crystal	symmetry	system	theory	result	measured
Be₂SbI	I4̄2d	-	DFT (r2SCAN)	density 4.58 g/cm³; energy above competing phases 219 meV/atom; cohesive energy 2.89 eV/atom	-
Ti₂V₂O₇	C2/m	-	r2SCAN+U	density 3.86 g/cm³; energy above competing phases 89 meV/atom	-
Be₃AsN	Pm3̄m	-	DFT (r2SCAN)	density 4.11 g/cm³; energy above competing phases 453 meV/atom; cohesive energy 4.05 eV/atom	-
MnU₂N₃	Immm	-	DFT (r2SCAN)	density 12.26 g/cm³; energy above competing phases 2 meV/atom; cohesive energy 6.14 eV/atom; states at Fermi level 0.53 per eV per atom	density = 12.587 g/cm³ (from lattice constants)
SmCoO₃	R3̄c	spin-restricted	r2SCAN+U	density 8.16 g/cm³	SmCoO3 (perovskite, Pnma): density = 8.04 g/cm³ (from unit-cell volume)
MgTi₂B₆	C2/m	-	DFT (r2SCAN)	density 3.88 g/cm³; energy above competing phases 26 meV/atom; cohesive energy 6.12 eV/atom; states at Fermi level 0.16 per eV per atom	-
MgNi₂As₂	I4/mmm	-	r2SCAN+rVV10	density 6.38 g/cm³; energy above competing phases 165 meV/atom; cohesive energy 3.85 eV/atom; states at Fermi level 0.42 per eV per atom	-
Ta₇Rh₂₁Pt₁₂	P6̄m2	-	DFT (PBEsol)	density 16.53 g/cm³; energy above competing phases 59 meV/atom; states at Fermi level 0.76 per eV per atom	-
TlPbY₁₅Ni₁₅O₅₆	R3̄m	-	r2SCAN+U	density 6.09 g/cm³	-
Pb₃InTe₄	Pm3̄m	-	DFT (r2SCAN)	density 7.62 g/cm³; energy above competing phases 47 meV/atom; cohesive energy 2.94 eV/atom; states at Fermi level 0.23 per eV per atom	-
La₂BeB₇	Pnma	-	r2SCAN+rVV10	density 5.07 g/cm³; energy above competing phases 41 meV/atom; cohesive energy 6.18 eV/atom; states at Fermi level 0.20 per eV per atom	-
Li₈Mn₁₃O₃₂	R32	-	DFT (r2SCAN)	density 4.03 g/cm³; energy above competing phases 66 meV/atom; cohesive energy 4.74 eV/atom; states at Fermi level 0.19 per eV per atom	-
Mg₂TiSnO₆	R3̄	-	DFT (r2SCAN)	density 4.80 g/cm³; energy above competing phases 15 meV/atom; cohesive energy 5.61 eV/atom	-
Mg₅Bi₂Te₂	P3̄m1	-	r2SCAN+rVV10	density 4.89 g/cm³; energy above competing phases 38 meV/atom; cohesive energy 2.72 eV/atom	-
Sc(O2)(OH)·3H2O	Cm	-	r2SCAN+rVV10	density 2.15 g/cm³; energy above competing phases 115 meV/atom; cohesive energy 4.07 eV/atom	-
ThPdSn	Pnma	-	DFT (r2SCAN)	density 10.67 g/cm³; cohesive energy 5.29 eV/atom; states at Fermi level 0.439 per eV per atom	-